[r2SCAN] LuO₂ [C2/m]: volume = 12.2 Å³/atom
[AM05] Ga₄AlBN₆ [R3]: hole effective mass mh* harmonically averaged over directions = 0.694 m₀
[WC] SrHfPt₂ [P4/mmm]: DOS within ~0.2 eV of EF = 0.550 states/eV per atom, average electron speed at the Fermi level = 4.981 10⁵ m/s
[HSE06] MgZr₃Zn₂NiAl₂ [Amm2]: calculated Eg = 0.00 eV